DFT results

Q: What does vdW-DF-C09 give for LaAg₄ (I4/mmm, #139)?
A: The atomic volume is 21.0 A^3/atom.

Task: estimate the GGA-PBEsol result for Sc₂HfN (Immm, #71).
Answer: atomic volume 17.5 A^3/atom

Task: estimate the HSE06 hybrid DFT result for HfPdZnSi₂ (I-4m2, #119).
Answer: atomic volume 15.3 A^3/atom

Task: estimate the DFT-LDA result for KAgF₆ (R-3m, #166) (under 4.5 GPa pressure).
Answer: atomic volume 12.1 A^3/atom